Calculated properties

[optB86b-vdW on r2SCAN geometries] NbB2 in P6/mmm, W migration by the vacancy mechanism, on Nb's site, paired with a vacancy of Nb (remark: not checked against measurements; activation energies built on it missed their lab check): migration barrier within the (001) plane = 5.66 eV, upper bound on the barrier to 3D long-range migration, Em = 8.28 eV, maximum saddle-point energy of the dopant-moving jumps, with the lowest dopant–vacancy pair as zero = 5.41 eV
[r2SCAN] rhodium monosilicide in Pnma, #62, He at a vacancy trap on the Rh sublattice, He with 6 Si and 4 Rh neighbors (remark: rough, from a coarse k-mesh): relaxation volume = -0.1 Å³
[r2SCAN] CuAu-I ordered InGaAs2 in P-4m2, Zn on Ga's site next to a vacancy of As, In and Ga in alternate (001) planes (the real alloy is mostly random), charge 0 (remark: the vacancy's electrons may be shared out unevenly): As Bader charge (mean of 2 atoms, 2.9 Å from defect centre) = -0.72 e, In Bader charge (mean of 2 atoms, 3.0 Å from defect centre) = 0.50 e, Bader atomic charge at a single As site (distance to defect centre: 3.1 Å) = -0.72 e, Bader atomic charge at a single Ga site (distance to defect centre: 3.9 Å) = 0.60 e, As Bader charge (mean of 2 atoms, 4.2 Å from defect centre) = -0.67 e, Ga Bader charge (mean of 2 atoms, 4.2 Å from defect centre) = 0.68 e
[BEEF-vdW on rescaled rev-vdW-DF2 geometries] Pd_Co in CoSi(100) (Co/Si-terminated, site depth 4.3 Å) (remark: the same calculation in rev-vdW-DF2 missed its lab check on pure metals; the clean slab may be magnetic): substitution energy of Pd for Co relative to solid Pd and ferromagnetic bulk Co = 0.85 eV
[rev-vdW-DF2//r2SCAN+rVV10] clean (-111) face of m-HfO2, reaction AlCl3 → AlCl2* + Cl* (dissociative adsorption), periodic cell with a 1.31 nm² cross section (remark: r2SCAN+rVV10 missed its lab check on barriers; a higher saddle may lie on the way; the saddle covers only a later part of the step; the saddle covers only part of the step): ΔE‡_rev = 0.40 eV
[r2SCAN] OsAl in Pm-3m, free-standing 3.03 nm thick (111) film, 35 atomic layers, both faces Al-terminated, 300 K, current along [10-1], by projection on atomic spheres: fraction of the ballistic conductance carried by surface states (more than 75% of their weight within 5 Å of the surface) = 1 %
[rev-vdW-DF2] Cu(dmap)2 adsorbed on Al/Cu-terminated η2-CuAl(001) (axes b < c < a), dmap: 1-dimethylamino-2-propoxide: minimum adsorbate–surface Cu–Al distance = 2.44 Å, nearest-neighbor distance from adsorbate Cu to surface Cu = 2.48 Å, minimum adsorbate–surface O–Al distance = 1.78 Å, minimum adsorbate–surface N–Al distance = 2.22 Å, max. C-C bond length (adsorbate) = 1.54 Å, longest Cu-O bond length in the adsorbate = 2.21 Å
[r2SCAN+rVV10] aluminum cluster (n = 6) on a bare TaC(100) substrate, lowest-energy flat-lying configuration: shortest Al-Al bond length in the cluster = 2.86 Å, closest contact with a surface C atom = 2.02 Å, cluster charge by Bader (QTAIM) partitioning = 3.63 e, net spin magnetisation of the cluster by Hirshfeld partitioning = 0.0 μ_B, adhesion energy of the cluster to the support, without cluster relaxation energy (positive = attractive) = 12.12 eV